Simulation summary

F6 Rh1 Zn1 (No. 148); DFT (r2SCAN); mean electron effective mass: 13.00 electron masses